* SrPtGa3 (Cmcm): r²SCAN lattice constant a 6.346 Å, lattice constant b 10.44 Å, lattice constant c 6.071 Å, density 8.126 g/cm³, mean distance to the nearest neighbour 2.661 Å, shortest distance between two atoms 2.488 Å
* CrMnAs (P4/nmm), substitutional vanadium impurity at the Mn site, 1 in every 8 substituted: PBEsol lattice constant a 3.583 Å, lattice constant c 6.076 Å, mean distance from the doped site to its 9 nearest neighbours 2.598 Å, change in volume per atom -0.053 %
* double perovskite MgLa2TiO6, substitutional Y impurity at the La site, 1 in every 8 substituted: PBEsol lattice constant a 5.495 Å, lattice constant b 5.585 Å, lattice constant c 9.533 Å, mean distance from the doped site to its 8 nearest neighbours 2.470 Å, change in volume per atom -0.679 %
* CsInBr3 (P-1): PBEsol lattice constant a 6.070 Å, lattice constant b 7.981 Å, lattice constant c 9.255 Å
* alpha-dicobalt silicide, substitutional Zn impurity at the Co site (site 2 of 2), 1 in every 16 substituted: r²SCAN lattice constant a 4.886 Å, lattice constant b 3.700 Å, lattice constant c 7.035 Å, mean distance from the doped site to its 13 nearest neighbours 2.555 Å, change in volume per atom 1.531 %
* α-gallia, substitutional Te impurity at the Ga site, 1 in every 16 substituted: r²SCAN lattice constant a 5.056 Å, lattice constant c 13.49 Å, mean distance from the doped site to its 6 nearest neighbours 2.329 Å, change in volume per atom 3.237 %
* L12 MnPt3, substitutional Mg impurity at the Pt site, 1 in every 24 substituted: PBEsol lattice constant a 3.875 Å, mean distance from the doped site to its 12 nearest neighbours 2.739 Å, change in volume per atom 0.167 %
* La3Cu2BiO8 (P4mm), substitutional Li impurity at the Cu site (site 1 of 2), 1 in every 4 substituted: r²SCAN lattice constant a 3.987 Å, lattice constant c 12.53 Å, mean distance from the doped site to its 4 nearest neighbours 2.128 Å, change in volume per atom 0.026 %